DFT results

DFT (r2SCAN) gives V_{Si}× (site 3 of 3) in orthorhombic CoZrSi3 (Cmmm) (cell size N_atoms = 50) a DOS within ~0.4 eV of EF of 0.358 states/eV per atom.
hybrid DFT (HSE06) gives monoclinic CuSc2Ge2 (C2/m) a DOS within ~0.2 eV of EF of 0.464 states/eV per atom.
PET-OMat-S (machine-learned potential) gives tetragonal Al5CoRu4(110) surface (P4/mmm) (4.2 Å thick film) a surface energy σ of 2.19 J m⁻².
DFT (LDA) predicts that the (001) surface of Ca2CdO3 (Immm) (20.0 Å film) (remark: doubtful: it includes the strain energy of another functional's geometry) has a surface energy σ of 1.67 J m⁻².
hybrid DFT (HSE06) predicts that tetragonal Sn3AuBa (I4mm) has a DOS within ~0.4 eV of EF of 0.251 states/eV per atom.
DFT (PBEsol) predicts that Nb_{W} (next to 9 Al and 3 Cu) in trigonal Al8CuAgW2 (P312) (site fraction 1/6) has a substitutional energy of -0.49 eV.
rVV10 predicts that RuPt2O6 (P-31m) has a magnetization M of 0.22 μ_B/atom.
DFT (r2SCAN) gives monoclinic Ga11SiP4As6Sb2 (Cm) an a-axis lattice constant of 13.90 angstrom, a unit-cell edge length b of 8.076 angstrom and a cell parameter along the c axis of 11.93 angstrom.